Computed values

We ran r²SCAN on Pb4Ta4SeS7 (space group Cm) and found that its formation energy is -1.00 eV atom⁻¹.
When a sheet of LiC12 (space group P6/mmm) (1 layer) is calculated with r2SCAN+D4 (remark: doubtful: it includes the strain energy of another functional's geometry), the formation energy is -0.07 eV atom⁻¹.
We ran GGA-PBEsol on Mg8Sn2Se5STe4 (space group Pm) and found that its formation energy is -0.92 eV atom⁻¹.
When In2MgP2 (space group P6_3/mmc) is calculated with r²SCAN, the formation energy is -0.42 eV atom⁻¹.
We ran GGA-PBEsol on Sr2BaTe3 (space group C2/c) and found that its formation energy is -1.75 eV atom⁻¹.
When CuCa2F8 (space group C2/m) is calculated with SevenNet-0+D3(BJ) (machine-learned potential), the formation energy is -2.63 eV atom⁻¹.
When a sheet of NbS2 (niobium disulfide) (space group R3m) (1-layer slab) is calculated with GGA-PBEsol (remark: doubtful: it includes the strain energy of another functional's geometry), the formation energy is -1.03 eV atom⁻¹.
When Ni5Pt3Si4 (space group I-42m) is calculated with optB88-vdW, the formation energy is -0.49 eV atom⁻¹.
We ran PET-OMat-S (machine-learned potential) on RuAgCsBrCl5 (space group P1) and found that its formation energy is -1.00 eV atom⁻¹.
We ran DFT-LDA on Mo3S3SeTe2 (space group Cm) (remark: doubtful: it includes the strain energy of another functional's geometry) and found that its formation energy is -0.74 eV atom⁻¹.
When In8P5As2Sb (space group Amm2) is calculated with r²SCAN, the formation energy is -0.34 eV atom⁻¹.
When Al6Au3Sr2 (space group P-62m) is calculated with r2SCAN+SOC (remark: doubtful: it includes the strain energy of another functional's geometry), the formation energy is -0.59 eV atom⁻¹.
We ran OFR2 on Ni4YSb2 (space group P4_2/mnm) (remark: doubtful: it includes the strain energy of another functional's geometry) and found that its formation energy is -0.42 eV atom⁻¹.
When Al2Ga4N3AsP2 (space group R3) is calculated with HSE (remark: doubtful: it includes the strain energy of another functional's geometry), the formation energy is -0.41 eV atom⁻¹.
When Rh2Mg2Si (space group P4/mbm) is calculated with OFR2 (remark: doubtful: it includes the strain energy of another functional's geometry), the formation energy is -0.62 eV atom⁻¹.
We ran vdW-DF3-opt1 on Al4Mg2Sr3 (space group C2/m) (remark: doubtful: it includes the strain energy of another functional's geometry) and found that its formation energy is -0.20 eV atom⁻¹.